{"compound": "Cu5Nb8Ru3", "space_group": "#99", "method": "HSE06", "average DOS within approximately ±0.4 eV of the Fermi level [states/eV per atom]": 0.465}
{"compound": "Ba7O2Y3", "space_group": "#65", "method": "PBEsol", "average DOS within approximately ±0.4 eV of the Fermi level [states/eV per atom]": 1.489, "G_VRH [GPa]": 12.13, "E_VRH [GPa]": 30.99, "VRH Poisson's ratio": 0.277, "polycrystalline longitudinal sound velocity [km s⁻¹]": 2.825, "polycrystalline transverse sound velocity [km s⁻¹]": 1.568}
{"compound": "Co2Ga2IrMn2Pd", "space_group": "#99", "method": "BEEF-vdW", "average DOS within approximately ±0.4 eV of the Fermi level [states/eV per atom]": 0.459, "spin polarisation in the vicinity of the Fermi level [%]": 27.15, "largest atomic spin magnetic moment [μ_B]": 3.493}
{"compound": "Y2Ag2MgGa2", "space_group": "P1", "system": "Cm order", "method": "PBEsol", "average DOS within approximately ±0.4 eV of the Fermi level [states/eV per atom]": 0.571, "ΔE vs. C2/m order [meV/atom]": 36.10}